DFT results

## Ru2Sn3Pb [Fmm2]
r2SCAN results
density of states within about 0.4 eV of the Fermi level: 0.666 states/eV per atom
shear modulus (Hill average): 61.44 GPa
Young's modulus (Hill average): 158.0 GPa
energy of mixing from RuSn2 and RuPb2 in the I4/mcm structure: 14.48 meV/atom
Poisson's ratio (Hill average): 0.286
longitudinal speed of sound in a polycrystal: 4.412 km/s